We ran HSEsol on a free-standing 2D crystal of SnGeO2 (remark: doubtful) and found that its ionization potential (IP) is 6.29 eV.